Simulation summary

Crystal; Symmetry; Case; Functional; Bond length H-O (at the defect) [Å]; Distance H···O (to the nearest acceptor that the defect's H faces) [Å]
ZrHfO4; Pc; H interstitial, polar orthorhombic phase, Hf and Zr in alternate (001) planes, charge +1, C1 symmetry; RPBE at r²SCAN's lattice; 0.980; 1.968